Calculated properties

Compound & System & Method & Remark & Result \\
\hline
Σ55 (9-52)[11-2] symmetric tilt grain boundary in fcc Cu & - & LAK + Landauer transport & the same calculation in r2SCAN missed its lab check & specific resistance (resistance × area) 0.113 fΩ m²; mean probability of electron backscattering at the interface 11.5 %; ballistic Landauer conductance per unit area 1.016 ×10¹⁵ S/m² \\
amorphous SiO2 with 4.1 OH per nm² & etch step (*O)2SiF2 + H2O(g) → (*O)SiF2(OH) + *OH (H2O breaking the Si-O back bond), at a site where one Si atom starts bonded to F at 1.58, F at 1.58, O at 1.59, O at 1.61 Å, 1.45 nm² cell & RPBE//r2SCAN+rVV10 & r2SCAN+rVV10 missed its lab check on barriers; one patch of a glass that a learned potential made; one site of one small amorphous model; the reference surface relaxed to a lower form; the surface is metastable, as it has a lower form & E(TS) − E(adsorbed state) 0.87 eV; transition-state energy relative to the separated reactants 0.99 eV; transition-state energy relative to the final state, ETS − EFS 0.87 eV; overall barrier (largest rise from any state to a later one) 0.99 eV \\
Si-I & Tcᵢ defect, μ_tot(q = 0) = 1 μB, μ_tot(q = -1) = 2 μB & DD-r2SCAN & - & configuration coordinate displacement ΔQ for the 0/-1 transition 0.41 amu^½ Å; largest atomic displacement between the 0 and -1 charge states 0.02 Å \\
Si₂H₆(ads) on clean Mo(110) & adsorbed without dissociation, 0.89/nm² & r2SCAN+rVV10 & partly dissociated, with a bond stretched by over 18%; at best metastable, as a reacted form is lower in r2SCAN+rVV10 & substrate deformation energy E_def,sub 0.29 eV; adsorbate preparation energy 3.87 eV; interaction energy of adsorbate and substrate frozen in their adsorbed geometries -8.99 eV; dispersion component of the adsorption energy from the nonlocal correlation functional -0.49 eV \\
Ti(NH₃)Cl₃ adsorbed on the N/Ti-terminated TiN(100) surface & - & r2SCAN+rVV10//rev-vdW-DF2 & the same calculation in rev-vdW-DF2 missed its lab check & E_f (vs. Ti(s), HCl(g), NH₃(g), H₂(g)) -7.80 eV \\
β-Si₃N₄(0001) with 6.0 OH/nm² and 6.0 NH/nm² & HfCl4 adsorbed on a full inhibitor layer of (dimethylamino)trimethylsilane (bound by SiMe3(NMe2) + H* → SiC3H9* + C2H7N; 2.0 per nm²), 10 Pa gas pressure, 1.50 nm² cell & transition-state theory on r2SCAN+rVV10 & not checked against measurements; the slab has a lower form; with estimated vibrations & common logarithm of the fraction of sites occupied by the intact molecule at equilibrium at 250 °C, disregarding reactions -10.1 \\
Re on Mo's site in free-standing monolayer MoS2 (2H) under 2% biaxial tension & - & rev-vdW-DF2 & depends on the cell's size; such values missed their lab check & (+/0) defect level above the top of the valence band 0.83 eV; donor ionization energy (+/0) 0.48 eV; (+1/0) charge transition level relative to the vacuum level -5.22 eV \\
a-InGaZnO₄ (cooling rate 3 K/ps) & O atom (bonded to 1 In, 1 Ga and 2 Zn; 3.35 Å from the defect) at interstitial H (charge -1; as a hydroxyl; nearest metals Ga at 2.4 Å, Ga at 2.5 Å, Zn at 2.5 Å, Ga at 2.6 Å and In at 2.7 Å) & r2SCAN meta-GGA & not checked against measurements; a learned potential made the glass; metals trap two of the electrons, and in HSE06 such forms are almost never as stable as charge +1; includes a lasting rearrangement of the glass; without the cell's charged background, about 0.2 eV higher per unit of positive charge; with the core hole its sign may differ & initial-state O 1s binding energy relative to the average for oxygen in the defect-free film 0.36 eV; initial-state O 1s core-level binding energy shift relative to the same atom in the defect-free structure 0.12 eV \\